| formula | symmetry | theory | remark | mean density of states in a window of roughly ±0.4 eV centred on EF [states/eV per atom] |
|---|---|---|---|---|
| ordered TaS₀.₅Se₁.₅ | Pm, No. 6 | PBE+D3(BJ) | doubtful: the average over energy may be far from the value at the Fermi level itself, and can even change the other way | 0.614 |